DFT results

[DFT (r2SCAN)] N1 Ta2 (P-31m, trigonal), O at an interstitial site (O_{i}), another low-energy site, O with 4 Ta and 3 N neighbors, 1.64 Å from the nearest ideal Ta lattice position: QTAIM atomic charge q(O) = -1.29 e, O Bader volume = 8.1 Å^3
[DFT (r2SCAN)] ordered Hf0.5Zr0.5O2 (Pc, monoclinic), Al-H pair (Al_{Hf}–H_{i}), polar orthorhombic phase, Hf and Zr in alternate (001) planes, charge 0, C1 symmetry, atom: the defect's Al, with 6 O and 1 H as neighbours: largest eigenvalue of the on-site force-constant matrix (all other atoms held fixed) = 18.3 eV/Å², on-site force constant along the intermediate principal axis (all other atoms fixed) = 14.0 eV/Å², lowest eigenvalue of the single-atom Hessian (all other atoms frozen) = 12.5 eV/Å²
[ωB97M-V/SMD//B3LYP-D4 with no outer waters] aqueous conversion of [CrOF4(H2O)] (distorted octahedral, singlet) to [CrOF4] (square pyramidal, singlet), equation balanced using liquid H2O (remark: not checked against measurements): Gibbs energy change under standard-state conditions at 25 °C = 4.1 kJ mol⁻¹
[HSE06 on r2SCAN geometries] amorphous multicomponent oxide with In, Ga and Zn cations in a mole ratio of 2:1:3, Zn atom (bonded to 5 O; to 6 O without the defect; 2.48 Å from the defect) at interstitial H (charge +1; as a hydroxyl; nearest metals Zn at 2.5 Å, In at 2.7 Å, In at 2.7 Å, In at 2.7 Å and Zn at 2.9 Å) (remark: such values missed their lab check; a learned potential made the glass; includes a lasting rearrangement of the glass): C_Q (e²qQ/h) of ⁶⁷Zn = 25.4 MHz
[ωB97M(2)//PBE0-D3(BJ)] gas-phase reaction NbCl5 + NH3 → NbCl4(NH2) + HCl (remark: not checked against measurements; the barrier from the reactants' complex may be much higher): H_TS − ΣH(separated reactants) at 298 K, one step = 29.6 kJ mol⁻¹
[RPBE] clean TaC(100) surface with an adsorbed Ag_5 cluster, no reaction with the surface (remark: the same calculation in r2SCAN+rVV10 missed its lab check): energy of the heaped or upright form less the flat-lying form = -0.08 eV
[PBEsol on r2SCAN+rVV10 geometries] rutile TiO2 with 1 Pb_Ti and 1 V_O per 8-f.u. cell, lowest-energy configuration found, relaxed to zero stress, space group Cm, parent rutile axes with a ≤ b (remark: this method missed its lab check; the rutile cell is partly reconstructed): electronic dielectric constant along a = 6.67, electronic dielectric constant ε_∞ along b = 6.67, optical permittivity ε_∞ along c = 7.33
[harmonic transition-state theory on r2SCAN+rVV10//rev-vdW-DF2] CH3CH2OH* dissociation to CH2CH2OH* + H* on CO/Rh(111) with 9.9 CO species/nm², slab cell with a surface area of 1.01 nm² (remark: the same calculation in rev-vdW-DF2 missed its lab check on clean surfaces' barriers; any barrier to entering the layer is left out; the slab's lower magnetic state isn't used): log10 of the unblocked reaction probability per gas-surface encounter at 300 °C (no blocking by the layer) = -3.2